Calculated properties

thermal atomic layer deposition of NiAl from Ni(CO)4 followed by Al(CH3)3 on the Al-terminated NiAl(100) surface, doses: 10 Pa for 2 s then 100 Pa for 10 s, with 5 s purges | a mean-field microkinetic model on RPBE//rev-vdW-DF2 (worse than guessing on published processes) (remark: this model missed its lab check; growth from the precursor alone may be false; the model has no sink for the precursor's carbon, so any that stays limits growth; saturation is unsure, as dense layers rebuild the surface; no growth of NiAl, with solid C favoured; that may be false, as this functional puts deposition too far uphill; the precursor alone deposits more if its residues can form a compound) | net Al growth per cycle (300 °C): 0.31 atoms/nm² | net Ni growth per cycle (300 °C): 0.00 atoms/nm²
thermal ALD of CuAl on Al/Cu-terminated η2-CuAl(001) (axes b < c < a) from Cu(dmap)2, then AlH3(N(CH3)3), doses: 10 Pa for 2 s then 100 Pa for 10 s, with 5 s purges, dmap: 1-dimethylamino-2-propoxide | a mean-field microkinetic model on RPBE//rev-vdW-DF2 (worse than guessing on published processes) (remark: this model missed its lab check; growth from the precursor alone may be false; the precursor already loosens a ligand as it lands; the model has no sink for the precursor's carbon, so any that stays limits growth; saturation is unsure, as dense layers rebuild the surface; unlimited, CVD-like growth from an endless supply of gas, off the film's composition; the co-reactant alone keeps depositing its own metal) | net Al growth per cycle (400 °C): 3.8e+06 atoms/nm² | net Cu growth per cycle (400 °C): 3600 atoms/nm²
thermal ALD of CuAl2 on Al/Cu-terminated θ-CuAl2(101) from Cu(dmap)2, then Al(CH3CH(CH2)CH3)3, doses: 10 Pa for 2 s then 100 Pa for 10 s, with 5 s purges, dmap: 1-dimethylamino-2-propoxide | a mean-field microkinetic model on r²SCAN+rVV10//rev-vdW-DF2 (worse than guessing on published processes) (remark: this model missed its lab check; the precursor already loosens a ligand as it lands; the model has no sink for the precursor's carbon, so any that stays limits growth; saturation is unsure, as dense layers rebuild the surface; no growth of CuAl2, with solid C favoured; that may be false, as this functional puts deposition too far uphill; the co-reactant alone keeps depositing its own metal) | net Al growth per cycle (400 °C): 0.00 atoms/nm² | net Cu growth per cycle (400 °C): 0.00 atoms/nm²
thermal ALD of CoAl on Al/Co-terminated CoAl(110) from Co(tmeda)Cl2, then Al(N(CH3)2)3, then H2, doses: 10 Pa for 2 s then 100 Pa for 10 s then 100 Pa for 10 s, with 5 s purges, tmeda: tetramethylethylenediamine | a mean-field microkinetic model on rev-vdW-DF2 (worse than guessing on published processes) (remark: this model missed its lab check; the model has no sink for the precursor's carbon, so any that stays limits growth; self-limited growth, with solid AlN favoured) | net Al growth per cycle (300 °C): 2.6 atoms/nm² | net Co growth per cycle (300 °C): 2.6 atoms/nm²
thermal atomic layer deposition of Ni2Al3 on the Al-terminated Ni2Al3(10-11) surface from Ni(EtCp)2 followed by Al(CH3)3, doses: 10 Pa for 2 s then 100 Pa for 10 s, with 5 s purges | a mean-field microkinetic model on RPBE//rev-vdW-DF2 (worse than guessing on published processes) (remark: this model missed its lab check; the model has no sink for the precursor's carbon, so any that stays limits growth; saturation is unsure, as dense layers rebuild the surface; no growth of Ni2Al3; that may be false, as this functional puts deposition too far uphill) | net Al growth per cycle (100 °C): 0.00 atoms/nm² | net Ni growth per cycle (100 °C): 0.00 atoms/nm²
thermal ALD of RuAl on Al-terminated RuAl(100) from RuCl4, then Al(CH3CH(CH2)CH3)3, doses: 10 Pa for 2 s then 100 Pa for 10 s, with 5 s purges | a mean-field microkinetic model on rev-vdW-DF2 (worse than guessing on published processes) (remark: this model missed its lab check; growth from the precursor alone may be false; by-products leave only because the model's crowding weakens their binding; unlimited, CVD-like growth from an endless supply of gas, off the film's composition; the amount may depend on the film's assumed reach; the co-reactant alone keeps depositing its own metal; the outcome rests on a by-product's vapour pressure, which is very unsure) | net Al growth per cycle (400 °C): 6.8e+06 atoms/nm² | net Ru growth per cycle (400 °C): 17 atoms/nm²
thermal atomic layer deposition of RhAl on the Al/Rh-terminated RhAl(110) surface using rhodium acetylacetonate (Rh(acac)3) followed by Al(CH3)2Cl and then H2, doses: 10 Pa for 2 s then 100 Pa for 10 s then 100 Pa for 10 s, with 5 s purges, acac: acetylacetonate | a mean-field microkinetic model on r²SCAN+rVV10//rev-vdW-DF2 (worse than guessing on published processes) (remark: this model missed its lab check; the model has no sink for the precursor's carbon, so any that stays limits growth; no growth of RhAl, with solid Al2O3 favoured; that may be false, as this functional puts deposition too far uphill) | net Al growth per cycle (100 °C): 0.00 atoms/nm² | net Rh growth per cycle (100 °C): 0.00 atoms/nm² | net Al growth per cycle (400 °C): 0.16 atoms/nm² | net Rh growth per cycle (400 °C): 0.047 atoms/nm²